Simulation summary

PET-OMat-S (machine-learned potential) run on Bi3Na6K6Sb (space group Cm) finished: bulk modulus K = 12 GPa
GGA-PBEsol run on Ga2Mo3VC2 (space group P3m1) finished: bulk modulus K = 198 GPa
SevenNet-0 (machine-learned potential) run on SrB2PtO6 (space group R-3) finished: bulk modulus K = 106 GPa
GGA-PBEsol run on Ni2TiZrGe2 (space group P-4m2) finished: bulk modulus K = 155 GPa
PET-OMat-S (machine-learned potential) run on Ta2NbAg6 (space group R-3m) finished: bulk modulus K = 135 GPa
GGA-PBEsol run on SrCaZn2Sn2 (space group P3m1) finished: bulk modulus K = 45 GPa
GGA-PBEsol run on Al2In2ScN5 (space group Cm) finished: bulk modulus K = 160 GPa
MACE-MPA-0 (machine-learned potential) run on Al3Ga3Y2 (space group R-3m) finished: bulk modulus K = 69 GPa